{"compound": "Eu3SrF4Br4", "space_group": "#99", "method": "PBE+U", "lattice constant a [Å]": 4.247, "lattice constant c [Å]": 15.04}